crystal	system	method	mass density ρ [g/cm³]	effective polar phonon frequency [cm⁻¹]
cation-codoped polar orthorhombic HfO2 containing Mg (3.12% of cation sites) and Nb (6.25% of cation sites)	unstressed, disorder represented by a single Hf29Nb2MgO64 quasirandom cell	r2SCAN+rVV10	10.108	308